Simulation summary

ZnNi2P(301) surface (#62), no spin
functional: r2SCAN meta-GGA
surface energy: 1.42 J/m2

GaNaP (#12)
functional: r2SCAN+rVV10
magnetic moment: 0.00 μB/atom